Computed values

DFT-PBEsol predicts that KN3 in R-3m has a lowest optical phonon frequency at Γ (imaginary shown as negative) of 127.6 cm⁻¹, an ε∞ (isotropic average) of 2.239, a mean long-wavelength refractive index of 1.496 and a birefringence (ne − no) of 0.386. As measured, KN3 (I4/mcm) has an electronic permittivity of 2.3 and a size of the birefringence of 0.14 (at 589 nm, approximate value).

DFT-HSE06 gives Ti5Sc in P-62m (at the lattice parameters of ScZr5) a lowest optical phonon frequency at Γ (imaginary shown as negative) of -148.2 cm⁻¹.